DFT results

P substitution for Si at the Si-terminated CoSi2(111) ∥ N-terminated wurtzite AlN(000-1) CSL interface, solute at an Si site, 2.3 Å from the interface plane, 1.10 nm² of interface per solute atom, matching 9:13 surface unit cells, rotated 13.9°, AlN at 0.7% and 0.7% strain by r2SCAN (remark: not checked against measurements; an idealized interface, with no sites tried inside the AlN) → E_seg vs. substitutional solute in bulk CoSi2 (E_seg < 0: segregation favored) 0.06 eV
B substituting for Si at the coincidence interface of Si-terminated CoSi2(111) with bcc Ta(110), substituting on the most compressed Si site, one solute atom per 1.22 nm², matched at 5:8 surface cells, rotated by 24.7°, Ta strained by 0.5% and -1.5% by r2SCAN (remark: not checked against measurements; an idealized interface, with no sites tried inside the Ta) → E_seg vs. substitutional solute in bulk CoSi2 (E_seg < 0: segregation favored) -0.57 eV
Mo substitution for Si at the Si-terminated CoSi2(111) ∥ bilayer graphene CSL interface, a single solute atom per 1.10 nm², 3:7 in-plane cell ratio, misoriented by 10.9°, graphene strained 0.1%/0.1% by RPBE+D4 (remark: not checked against measurements; an idealized interface, with no sites tried inside the graphene) → lowest segregation energy, referenced to a substitutional site in bulk CoSi2 (negative values favour segregation) -0.29 eV